Compound; Symmetry; Method; Result
P4O7Se; No. 2; r2SCAN+rVV10; incompressibility 12 GPa
GaCoMn; No. 107; r2SCAN; "G-modulus 71 GPa; Young's modulus (Y) 186 GPa"